Mg diffusion along the Σ3 (111)[1-10] symmetric tilt grain boundary in fcc Al by r2SCAN (remark: this method missed its lab check) => segregation energy from its most stable site in bulk Al (negative if bound) -0.04 eV